{"compound": "Fe4PtPdNi2", "space_group": "Cmmm", "system": "at 10 GPa", "method": "PBEsol", "V/N [Å³/atom]": 11.6}
{"compound": "triclinic C20H16", "space_group": "P-1, no. 2", "system": "at p = 3 GPa", "method": "r2SCAN+D3(BJ)", "remark": "doubtful: the cell isn't fully relaxed", "conduction-band effective mass [mₑ]": 3.17}